Simulation summary

- sodium indium sulfide (Na5InS4) (space group P21/m, monoclinic), (100) slab, film thickness 13.4 Å: r2SCAN electron affinity (EA) 2.07 eV
- Sr2PdAl intermetallic (space group R3m, rhombohedral), (11-20) slab, film thickness 13.1 Å: r2SCAN E_surf 0.65 J/m2
- MoTi4C4N (space group R-3m, rhombohedral), point defect Ru_Mo, 1 of 4 replaced: PBEsol D(E) averaged from about 0.4 eV below to about 0.4 eV above E_F 0.306 states/eV per atom
- Y3CuZn2 intermetallic (space group P4/mmm, tetragonal), (110) slab, film thickness 9.8 Å: HSE06 (remark: doubtful: it includes the strain energy of another functional's geometry) E_surf 1.13 J/m2